Calculated properties

At the r2SCAN+rVV10 level, La₃CoTe (Pnma, no. 62) shows an electrons per atom (filled shells, La 5d) of 2.3, a band centre from the Fermi level (filled shells, La 5d) of -1.84 eV, an electrons per atom (filled shells, La 4f) of 0.2, a band centre from the Fermi level (filled shells, La 4f) of -1.61 eV, an electrons per atom (filled shells, Co 3d) of 7.8 and a band centre from the Fermi level (filled shells, Co 3d) of -1.87 eV.
According to r2SCAN+rVV10, C₇H₇N₃O₃ (Pmn2₁, no. 31) has an electron mass (along c) of 4.6 m_e, an electron mass (along a) of 10 m_e and an electron mass (along b) of 10 m_e.
At the r2SCAN+rVV10 shifted to the HSE06 gap level, KTl₂PrI₆ (R3, no. 146) shows a refractive index at long wavelengths of 2.05, an electronic permittivity of 4.18, a refractive index at 589 nm of 2.15, a birefringence at long wavelengths of 0.038, a birefringence at 589 nm of 0.049 and a Abbe number of 14.
According to r2SCAN+U+rVV10, KPbFe2I8 (P1) has a hole mass (at 27° from [011]) of 4.2 m_e, a hole mass (at 21° from [101]) of 7.0 m_e and a hole mass (at 16° from [11−1]) of 19 m_e.